Computed values

La2Au4Ga3Sn in P-4m2 was studied in r2SCAN, where its lightness in the CIE L*a*b* color space equals 80, its a* (CIELAB colour) equals -1, its colour coordinate b* equals 8 and its chroma in the CIE L*a*b* colour space equals 8.
Within r2SCAN, the Y-Ag-Zn compound Y<sub>2</sub>AgZn<sub>3</sub> in Fmmm is found to have a lightness in the CIE L*a*b* color space of 82, an a* (CIELAB colour) of -1, a colour coordinate b* of 24 and a chroma in the CIE L*a*b* colour space of 24.
Within r2SCAN, the Nb-Ni-Cu-Al compound NbNiCuAl in F-43m is found to have a lightness in the CIE L*a*b* color space of 76, an a* (CIELAB colour) of 0.00, a colour coordinate b* of 4 and a chroma in the CIE L*a*b* colour space of 4.
Ca<sub>6</sub>In<sub>2</sub>ON in Fm-3m was studied in r2SCAN, where its lightness in the CIE L*a*b* color space equals 55, its a* (CIELAB colour) equals -2, its colour coordinate b* equals -3 and its chroma in the CIE L*a*b* colour space equals 4.
Mg6GaAl in Amm2 was studied in r2SCAN, where its lightness in the CIE L*a*b* color space equals 95, its a* (CIELAB colour) equals 0.00, its colour coordinate b* equals 0.00 and its chroma in the CIE L*a*b* colour space equals 0.00.
Within r2SCAN, manganese tetraboride (MnB<sub>4</sub>) in Immm is found to have a lightness in the CIE L*a*b* color space of 70, an a* (CIELAB colour) of 0.00, a colour coordinate b* of -3 and a chroma in the CIE L*a*b* colour space of 3.
Within r2SCAN, Y4Au3Si in Pmm2 is found to have a lightness in the CIE L*a*b* color space of 76, an a* (CIELAB colour) of 0.00, a colour coordinate b* of 6 and a chroma in the CIE L*a*b* colour space of 6.
Within r2SCAN+rVV10, Ge<sub>2</sub>AsTe<sub>4</sub> in C2/m is found to have a lightness in the CIE L*a*b* color space of 84, an a* (CIELAB colour) of -2, a colour coordinate b* of 2 and a chroma in the CIE L*a*b* colour space of 2.
Within r2SCAN, TmV6Sn6 in P6/mmm is found to have a lightness in the CIE L*a*b* color space of 73, an a* (CIELAB colour) of 2, a colour coordinate b* of 3 and a chroma in the CIE L*a*b* colour space of 3.
the Sr-Ag-In compound SrAg<sub>3</sub>In<sub>2</sub> in P6<sub>3</sub>/mmc was studied in r2SCAN, where its lightness in the CIE L*a*b* color space equals 83, its a* (CIELAB colour) equals 4, its colour coordinate b* equals 2 and its chroma in the CIE L*a*b* colour space equals 4.
Within r2SCAN, the Sc-Pt-Au compound Sc<sub>5</sub>PtAu<sub>2</sub> in Pbam is found to have a lightness in the CIE L*a*b* color space of 74, an a* (CIELAB colour) of 3, a colour coordinate b* of 6 and a chroma in the CIE L*a*b* colour space of 7.
the Y-Cu-Ag compound Y<sub>4</sub>CuAg in P4/mmm was studied in r2SCAN, where its lightness in the CIE L*a*b* color space equals 76, its a* (CIELAB colour) equals 1, its colour coordinate b* equals 4 and its chroma in the CIE L*a*b* colour space equals 4.
TiPd6Zn5 in P2/m was studied in r2SCAN, where its lightness in the CIE L*a*b* color space equals 81, its a* (CIELAB colour) equals 1, its colour coordinate b* equals 2 and its chroma in the CIE L*a*b* colour space equals 2.
In5Te3 in Cmcm was studied in r2SCAN+rVV10, where its lightness in the CIE L*a*b* color space equals 82, its a* (CIELAB colour) equals -1, its colour coordinate b* equals -2 and its chroma in the CIE L*a*b* colour space equals 2.
Within r2SCAN, Li2Ba2Cd in Immm is found to have a lightness in the CIE L*a*b* color space of 80, an a* (CIELAB colour) of 0.00, a colour coordinate b* of 6 and a chroma in the CIE L*a*b* colour space of 6.
Within r2SCAN, HfAgB in P-3m1 is found to have a lightness in the CIE L*a*b* color space of 80, an a* (CIELAB colour) of 3, a colour coordinate b* of 14 and a chroma in the CIE L*a*b* colour space of 14.
Within r2SCAN, AuSc4N3 in P63/mmc is found to have a lightness in the CIE L*a*b* color space of 57, an a* (CIELAB colour) of 11, a colour coordinate b* of 10 and a chroma in the CIE L*a*b* colour space of 15.
Within r2SCAN, Hf4GeC3 in P63/mmc is found to have a lightness in the CIE L*a*b* color space of 75, an a* (CIELAB colour) of 1, a colour coordinate b* of 2 and a chroma in the CIE L*a*b* colour space of 3.
Cu<sub>3</sub>TiS<sub>4</sub> (copper titanium sulfide) in P-43m was studied in r2SCAN, where its lightness in the CIE L*a*b* color space equals 66, its a* (CIELAB colour) equals 8, its colour coordinate b* equals -14 and its chroma in the CIE L*a*b* colour space equals 16.
Within r2SCAN, the Sc-Fe-Zn compound Sc<sub>3</sub>Fe<sub>2</sub>Zn in P4/mmm is found to have a lightness in the CIE L*a*b* color space of 73, an a* (CIELAB colour) of 3, a colour coordinate b* of 5 and a chroma in the CIE L*a*b* colour space of 6.
Within r2SCAN, the Rh-Zn-In compound Rh<sub>3</sub>Zn<sub>2</sub>In<sub>2</sub> in C2/m is found to have a lightness in the CIE L*a*b* color space of 77, an a* (CIELAB colour) of 1, a colour coordinate b* of 7 and a chroma in the CIE L*a*b* colour space of 7.
Within r2SCAN+rVV10, La4BiSb2Te in P2/m is found to have a lightness in the CIE L*a*b* color space of 67, an a* (CIELAB colour) of -1, a colour coordinate b* of 1 and a chroma in the CIE L*a*b* colour space of 1.
Within r2SCAN, Zn2InAl in R-3m is found to have a lightness in the CIE L*a*b* color space of 93, an a* (CIELAB colour) of -1, a colour coordinate b* of -2 and a chroma in the CIE L*a*b* colour space of 3.
Within r2SCAN, the Ir-Zn-In compound Ir<sub>2</sub>ZnIn<sub>2</sub> in C2/c is found to have a lightness in the CIE L*a*b* color space of 76, an a* (CIELAB colour) of 1, a colour coordinate b* of 6 and a chroma in the CIE L*a*b* colour space of 7.
Within r2SCAN, the Sc-Mg-Cu-Ga compound ScMgCuGa in F-43m is found to have a lightness in the CIE L*a*b* color space of 72, an a* (CIELAB colour) of 4, a colour coordinate b* of 3 and a chroma in the CIE L*a*b* colour space of 5.
Y2Pt9Bi in P4/mmm was studied in r2SCAN, where its lightness in the CIE L*a*b* color space equals 79, its a* (CIELAB colour) equals 2, its colour coordinate b* equals -5 and its chroma in the CIE L*a*b* colour space equals 5.
Within r2SCAN, the Er-Mn compound ErMn<sub>12</sub> in I-4m2 is found to have a lightness in the CIE L*a*b* color space of 74, an a* (CIELAB colour) of 2, a colour coordinate b* of 0.00 and a chroma in the CIE L*a*b* colour space of 2.
Sc<sub>3</sub>Zr<sub>5</sub>N<sub>8</sub> (scandium zirconium nitride) in R-3m was studied in r2SCAN, where its lightness in the CIE L*a*b* color space equals 91, its a* (CIELAB colour) equals -14, its colour coordinate b* equals 83 and its chroma in the CIE L*a*b* colour space equals 85.
Sc<sub>5</sub>Ge<sub>3</sub> (scandium germanide) in P6<sub>3</sub>/mcm was studied in r2SCAN, where its lightness in the CIE L*a*b* color space equals 76, its a* (CIELAB colour) equals -1, its colour coordinate b* equals 4 and its chroma in the CIE L*a*b* colour space equals 4.
Ca<sub>2</sub>RuZnN (calcium ruthenium zinc nitride) in P4/mmm was studied in r2SCAN, where its lightness in the CIE L*a*b* color space equals 82, its a* (CIELAB colour) equals -2, its colour coordinate b* equals 0.00 and its chroma in the CIE L*a*b* colour space equals 2.
Cr2FeNi in Pmmm was studied in r2SCAN, where its lightness in the CIE L*a*b* color space equals 83, its a* (CIELAB colour) equals -2, its colour coordinate b* equals 3 and its chroma in the CIE L*a*b* colour space equals 4.
Within r2SCAN, CaNiRuB2 in I-4m2 is found to have a lightness in the CIE L*a*b* color space of 72, an a* (CIELAB colour) of -1, a colour coordinate b* of 8 and a chroma in the CIE L*a*b* colour space of 8.